Task: estimate the r2SCAN+rVV10 with HSE06 band edges result for the 2D heterostructure LaOI/PbFI (remark: this method failed a lab check: barrier for holes).
Answer: valence band offset ΔEv (positive if lower in the top layer) 0.0527 eV

Task: estimate the HSE06 + SOC result for the interface of GaAs with In0.125Al0.25Ga0.625As, pseudomorphic on GaAs(001).
Answer: conduction band offset ΔEc (positive if lower in the first layer) 0.0959 eV, valence band offset ΔEv (positive if lower in the second layer) 0.0788 eV, calculated band gap Eg of the first layer 1.30 eV and calculated band gap Eg of the second layer 1.48 eV

Task: estimate the r2SCAN+rVV10 with HSE06 band edges result for Fm-3m K2O(110) on I-42m Cu2CdGeTe4(001).
Answer: valence band offset ΔEv (positive if lower in the substrate) -0.973 eV and conduction band offset ΔEc (positive if lower in the substrate) 1.72 eV

Task: estimate the r2SCAN+rVV10 result for PdCu3(111) (Pm-3m)/Ru(0001) (P6_3/mmc).
Answer: interfacial work of separation 4.40 J m-2, shortest interatomic distance across the interface 2.64 Å and Φ(film) − Φ(substrate) -0.303 eV

Q: What does r2SCAN+rVV10 give for Al(111) bonded to LiF(110) (rock salt type) (remark: this method failed a lab check: a work of adhesion's change between two substrates)?
A: The interfacial work of separation is 0.410 J m-2, the adhesion energy Wad (capped at twice the metal's surface energy) is 0.414 J m-2 and the contact angle θ is 127 deg.

Task: estimate the r2SCAN with HSE06 band edges result for a HfSi3/Al2O3 stack (remark: a learned potential made the glass; doubtful).
Answer: hole Schottky barrier 4.35 eV

Task: estimate the DFT (r2SCAN) result for Ti3Sn on amorphous SiO2 (remark: a learned potential made the glass).
Answer: effective gate work function φm,eff 4.10 eV, work function of the separated electrode 4.01 eV and work of separation W_sep without relaxation 0.911 J m-2

Task: estimate the r2SCAN+rVV10 with HSE06 band edges result for MgSe2(110) (Pa-3) covered by VIr3(110) (Pm-3m) (remark: this method failed a lab check: a barrier's change between two metals on one substrate).
Answer: electron Schottky barrier 1.42 eV and hole Schottky barrier 1.25 eV